Within rev-vdW-DF2, the reaction MoHCp(CO)3* + O* → MoHCp(CO)2* + CO2* on Mo(110) (remark: this method missed its lab check; only an estimate, as no saddle converged) is found to have an activation barrier from the separately adsorbed reactants of 1.70 eV.
the reaction Ru(PhEt)(chd)* + O* → Ru(cyclo[CH2CHCHCHCHCH])(PhEt)* + OH* on Ru(0001) (PhEt: ethylbenzene, chd: 1,3-cyclohexadiene) was studied in r2SCAN+rVV10//rev-vdW-DF2 (remark: the same calculation in rev-vdW-DF2 missed its lab check), where its activation barrier from the separately adsorbed reactants equals 2.18 eV.
Within rev-vdW-DF2, CHCHCHCHCHCHO* + O* → CHCHCHCHCHCO* + OH* on Rh(111) (remark: this method missed its lab check) is found to have an activation barrier from the separately adsorbed reactants of 1.46 eV.